Computed values

Heusler Ni2NbGa (Fm-3m), structure optimized with r2SCAN
functional: LAK + Boltzmann transport with a constant relaxation time
remark: the same calculation in r2SCAN missed its lab check on Hall coefficients for a constant mean free path; the lattice has imaginary phonons at 295 K in one or more functionals
normal Hall coefficient at 295 K (low field, negative for n-type conduction): 1.66 ×10⁻¹⁰ m³/C

clean Cu(111), ordered monolayer of the carboxylic acid C13H26O2 (R-COOH → RCOO* + ½ H2, R = dodecyl), packing density 3.64 molecules/nm², 1 per supercell
functional: rev-vdW-DF2
remark: this kind of calculation missed its lab check; such tilts were far too large
tail tilt angle θ from the surface normal: 49 °

amorphous SiO2 with 4.1 OH per nm², (cyclopentadienyl)trimethoxohafnium adsorbed on a full inhibitor layer of acetic acid (bound by AcOH + OH* → C2H3O2* + H2O; 3.4 per nm²), 1.45 nm² cell
functional: r²SCAN+rVV10
remark: not checked against measurements; one patch of a glass that a learned potential made; the slab has a lower form
non-dissociative adsorption energy (negative if bound): -0.86 eV

hexagonal zinc sulfide ZnS (P6_3mc), I2 stacking fault on (0001)
functional: PBEsol on r²SCAN geometries
fault energy per unit area: -14.0 mJ/m²

transition state in the aqueous oxidation of the Ge-H bond of GeH(GeH3)2-H (a cluster model of germanium) by H2O2, 4 further explicit waters, etchant at 1 mol/L, one-step oxidation; at this point: Ge-O forms, H-O forms, Ge-H breaks, O-O breaks and 3 H transfers
functional: B3LYP-D4/C-PCM
length of the Ge–H bond to the leaving group: 1.656 Å
absolute value of the imaginary frequency: 843 cm-1
length of the partially formed Ge-O bond: 2.974 Å
angle of the bond being formed to the leaving-group bond: 8 °

gas-phase proton-transfer reaction WCl5 + N2H4 → W(NH2NH)Cl4 + HCl
functional: transition-state theory with Eckart tunneling on ωB97M-V//ωB97X-D3(BJ)
remark: this method missed its lab check on rates; a lower saddle may exist; a far lower saddle may exist; overstated, as the saddle lies below the reactants; strong spin-orbit coupling is left out
log₁₀[k_∞(100 °C)/(cm³ molec⁻¹ s⁻¹)]: -11.1
log₁₀[k_∞(200 °C)/(cm³ molec⁻¹ s⁻¹)]: -12.0
log₁₀[k_∞(300 °C)/(cm³ molec⁻¹ s⁻¹)]: -12.6
log₁₀[k_∞(400 °C)/(cm³ molec⁻¹ s⁻¹)]: -13.0

gaseous GeCl3(NHtBu), name: (tert-butylamino)trichlorogermane
functional: PBE0-D3(BJ)//ωB97X-D3(BJ)
remark: not checked against measurements
VIE: 9.22 eV
EA_adiab: 1.41 eV
anion vertical detachment energy: 3.07 eV

*Al(C2H5)2I → *Al(C2H5)2 + *I on Al3Ti(110) (Al-terminated)
functional: harmonic transition-state theory on rev-vdW-DF2
remark: this method missed its lab check on barriers
log₁₀ of the forward rate constant k_f (s⁻¹) at 200 °C: 11.6
log₁₀ of the forward rate constant k_f (s⁻¹) at 300 °C: 11.7
log₁₀ of the forward rate constant k_f (s⁻¹) at 400 °C: 11.7
log10 of the site-normalized backward rate constant in s⁻¹ at unit coverages, 300 °C: 9.9
log10 of the reaction probability per incident gas molecule at 300 °C: 0.0

unsupported 6-cation-layer HfO2 (010) slab cleaved from the monoclinic P21/c phase, after adsorption of 4 H2O per 26 Å² on each of the two surfaces
functional: r²SCAN+rVV10
remark: this method missed its lab check
surface energy γ (mean of both faces, relative to the crystal and free H2O at 0 K): -1.09 J/m²
adsorption energy per H2O relative to the bare film (negative if favorable): -1.186 eV

amorphous InGaZnO4 (cooled at 270 K/ps), O atom (bonded to 2 Ga at 1.80 Å), defect-free, quenched sample 5
functional: HSE06 on r²SCAN geometries
remark: such values missed their lab check; a learned potential made the glass; the sign means little, as η is near 1
C_Q (e²qQ/h) of ¹⁷O: -4.19 MHz

Si(001) with an overlayer of SiO2 (model 4), O atom (bonded to 2 Si at 1.63 to 1.64 Å with an angle of 127°; 7.4 Å into the amorphous SiO2 from the interface) in a stack
functional: PBEsol ΔSCF on HSE06 geometries
remark: atoms' shifts narrowly missed their lab check; one small model of the interface
ΔE_B(O 1s) referenced to the average line position inside the a-SiO2 layer: 0.05 eV
initial-state (IS) term of the O 1s core-level shift (CLS) with the mean line inside the amorphous SiO2 taken as zero: 0.04 eV
core-hole screening contribution to the O 1s shift with respect to the average line in the interior of the amorphous SiO2: 0.01 eV

beta-Si3N4 (P63/m), vacancy of N next to a vacancy of Si, charge -3, on the N site with 3 Si at 1.73 Å, atom: Si with 4 N at 1.61 to 1.79 Å, 2.8 Å from the defect
functional: HSE06 ΔSCF on r²SCAN geometries
remark: such values missed their lab check; the frozen core may make Si's shifts 10 to 20% too large
Si 2p core-level shift relative to the perfect crystal: -2.41 eV

SiOCN (amorphous, 11 at% H, model formula Si40O40N18C10H14), reaction Si-O + HF → Si-F + H-O of one molecule with one Si-O bond, at a single typical bond 1.66 Å long, where the attacked Si has 2 Si–O, 1 Si–N and 1 Si–C bonds and the leaving O has 2 O–Si bonds 120° apart
functional: r²SCAN on r²SCAN+rVV10 geometries
remark: not checked against measurements; the glass is a bond-switching model
energy of the pre-reaction complex relative to the gas-phase molecule and the bare glass: -0.38 eV

aqueous-phase reaction between OH⁻ and SiH2(OSiH3)–OSiH3 (hydrogen silsesquioxane cluster model) that breaks the Si–O bond, 3 additional explicit water molecules, 1 M etchant, associative mechanism
functional: LC-ωPBE-D3(BJ)/SMD//B3LYP-D4
remark: this method missed its lab check
activation free energy at 25 °C (largest rise from the reactants or any earlier minimum): 43.7 kJ/mol
log10(k_Eyring/s⁻¹) per bond at 25 °C with 1 mol/L etchant: 5.1

gas-phase reaction AlMe2(NH2) → AlMe2 + NH2
functional: CCSD(T)//PBE0-D3(BJ)
remark: not checked against measurements
reaction enthalpy for bond cleavage at 298 K: 458.5 kJ/mol

wurtzite AlN, C(i), charge +1, spin 1/2, about Cs symmetry, nucleus: N with 1 C at 1.24 Å and 2 Al at 1.91 Å, with the most spin
functional: DFT-HSE06
isotropic ¹⁴N hfcc: 13.6 MHz
nitrogen-14 anisotropic hyperfine parameter (A∥ − a)/2: 25.1 MHz
C_Q(¹⁴N): 2.34 MHz
quadrupolar asymmetry parameter η_Q: 0.79
atomic spin population (Voronoi partitioning): 0.467 electrons
site-projected net spin of s character (PAW sphere): 0.010 electrons

Mn at the Ru(0001)/Si-terminated 3C-SiC(111) coincidence interface, solute coverage 1 atom per 0.76 nm², 4:3 coincidence cell, 30° rotation, SiC strained 1.4% and 1.4%
functional: DFT-r2SCAN
remark: this method missed its lab check; an idealized interface, with no sites tried inside the SiC
free-surface minus interface segregation energy per solute atom (Rice-Wang, negative = embrittling), with the solute on the Ru fracture surface: -0.14 eV
areal change in interface separation energy caused by the solute, solute left on the Ru surface: -0.03 J/m²

gas-phase reaction Al(CH2CHCH2)(N(CH3)2)2 → Al(N(CH3)2)2 + CH2CHCH2
functional: r²SCAN+rVV10//PBE0-D3(BJ)
remark: not checked against measurements
ΔH_298K of reaction: 250.2 kJ/mol

reaction Al(Cp)* → Al* + (Cp)* on Al/Co-terminated CoAl(110)
functional: r²SCAN+rVV10//rev-vdW-DF2
remark: the same calculation in rev-vdW-DF2 missed its lab check; the slab's lower magnetic state isn't used
E_TS − E_IS, with the adsorbed reactant as initial state: 1.10 eV
transition-state energy referenced to the vapor-phase reactant: -2.40 eV

otherwise clean (2×1)-Si(001) with a lone Sb atom right below the active site, reaction H* + H* → H2(g) (recombinative desorption) at neighbouring atoms of two dimers in one row (Si-H and Si-H), cell cross-section 2.36 nm² parallel to the surface
functional: transition-state theory on rev-vdW-DF2//r²SCAN+rVV10
remark: r2SCAN+rVV10 missed its lab check on barriers
log k (base 10, s⁻¹), 400 °C: 0.1
log k (base 10, s⁻¹), 600 °C: 3.3
log k (base 10, s⁻¹), 800 °C: 5.4
log k (base 10, s⁻¹), 1000 °C: 6.7

TiO2:Al (rutile, 2 Al_Ti + 1 V_O in 8 f.u.), (001) film, biaxial strain η = -2%, minimum-energy configuration among those sampled, Cm space group, ideal rutile coordinates with a ≤ b, single domain, strain-clamped, at 0 K
functional: DFT (LDA)
remark: the same calculation in r2SCAN+rVV10 missed its lab check; undoped rutile TiO2 comes out much too soft
effective out-of-plane k value over ±1 MV/cm: 62.2
out-of-plane polarization change ΔP_⊥ under a field of 1 MV/cm applied in the stiffer sense: 5.22 μC/cm²
electrostatic energy density stored at 1 MV/cm in the dielectrically stiffer direction along the film normal: 2.56 J/cm³

(110)-oriented ZnF2 surface, reaction ZnCl* + F* + SiCl4(g) → ZnCl2* + SiFCl3(g) at a top Zn atom (originally bonded to 5 F), simulation cell with a 1.65 nm² cross-section parallel to the surface
functional: HSE06-D3(BJ)//r²SCAN+rVV10
remark: not checked against measurements; a state may be metastable
reaction energy of the ligand uptake step: -0.82 eV

the reaction SiBr2Cl* → SiBr2* + Cl* on Si-terminated TiSi(210) (axes b < c < a)
functional: optB88-vdW//rev-vdW-DF2
remark: the same calculation in rev-vdW-DF2 missed its lab check
E_TS − E_IS, with the adsorbed reactant as initial state: 0.17 eV

cubic Al (Fm-3m), free-standing 0.46 nm diameter [110] nanowire, periodic cell containing 3 atoms
functional: RPBE on rescaled r²SCAN geometries
remark: this method missed its lab check on elements' work functions
work function: 4.38 eV